Calculated properties

When MgTi₂C in R3̄m is calculated with r²SCAN, the volume is 15.4 Å³/atom.